Simulation summary

Compound & System & Theory & Remark & Difference of the Sb 3d binding energy from that of gaseous SbH3 (the solid's counted from the valence band maximum of 4H-SiC, and the gas's from the vacuum level) [eV] \\
\hline
SiO$_2$ on the {0001} faces of 4H-SiC & added Sb atom (bonded to 3 O at 1.94 to 2.01 Å; 4.8 Å into the amorphous SiO2 from the interface at the Si face (0001) of 4H-SiC) at a Si dangling bond (backed by three O) with Sb in place of the Si (charge 0; 4.8 Å into the amorphous SiO2 from the interface at the Si face (0001) of 4H-SiC) in a stack & HSE06 ΔSCF & atoms' shifts narrowly missed their lab check; one small model of the interface & -6.43 \\